* bare buckled-dimer Si(100)-p(2×2) + F (3.4 nm⁻²), recoil ejection of F from the surface, outward normal impulse on an outermost fluorine atom bound to 1 surface silicon atom, 1.18 nm² simulation cell at 0 K: r2SCAN molecular dynamics (remark: this method missed its lab check on differences between elements' cohesive energies; from the kinematics of one elastic head-on hit from behind, so not a sputtering threshold) minimum He ion energy needed to transfer the threshold recoil energy 11.7 eV, minimum Ne ion energy needed to transfer the threshold recoil energy 6.74 eV, minimum Ar ion energy needed to transfer the threshold recoil energy 7.71 eV, minimum Kr ion energy needed to transfer the threshold recoil energy 11.2 eV, minimum Xe ion energy needed to transfer the threshold recoil energy 15.3 eV, lowest primary electron energy able to impart the threshold recoil 55.3 keV